Simulation summary

Task: estimate the r2SCAN meta-GGA result for Cd2TiSnO6 (#146) (+2% biaxial strain parallel to (0001)).
Answer: lattice constant a 5.496 Å, lattice constant c 14.66 Å, density 6.333 g/cm³, mean distance to the nearest neighbour 2.046 Å, shortest distance from Sn to its first shell of neighbours 2.053 Å and longest distance from Sn to its first shell of neighbours 2.142 Å

Task: estimate the AM05 result for Nb2TiVSe8 (#12) (+1.5% biaxial strain parallel to (001)).
Answer: net magnetic moment 0.2 μB/atom

Task: estimate the DFT-LDA result for CuSn4 (#68) (+2% biaxial strain parallel to (001)).
Answer: volume 23 Å³/atom

Task: estimate the DFT (PBEsol) result for ordered ZnSe0.25Te0.75 (#160).
Answer: volume 27 Å³/atom

Task: estimate the PET-OMAD-S+D3(BJ) (machine-learned potential) result for Ga3AlP4 (P-4m2).
Answer: shear modulus (Hill average) 44.28 GPa, Young's modulus (Hill average) 113.2 GPa, elastic constant C11 154.2 GPa, elastic constant C12 35.43 GPa, elastic constant C13 65.45 GPa and elastic constant C33 124.2 GPa

Q: What does HSE06@PBE give for In4SiGe3O14 (R-3m)?
A: The calculated band gap is 2.7 eV.

Q: What does DFT-LDA give for La2Co3AuSi4 (#115)?
A: The spin polarisation near the Fermi level is 2.50 %.

Q: What does HSE06@PBE give for In2Ga3AlN6 (#6) (+0.75% biaxial strain parallel to (001))?
A: The calculated band gap is 1.6 eV.